| Crystal | Case | Method | Molybdenum–carbon distance for the bond that the reaction cleaves [Å] | Mayer bond order of the Mo–C bond broken in the reaction | Hydrogen–iodine distance for the bond that the reaction cleaves [Å] | Mayer bond order of the H–I bond broken in the reaction | Molybdenum–iodine distance for the bond that the reaction forms [Å] | Mayer bond order of the Mo–I bond formed in the reaction |
|---|---|---|---|---|---|---|---|---|
| reactant complex of the gas-phase protolysis MoCp2Cl2 + HI → MoCpCl2I + CpH | singlet | ωB97X-D3(BJ) | 2.25 | 2.57 | 1.66 | 0.84 | 4.54 | 0.02 |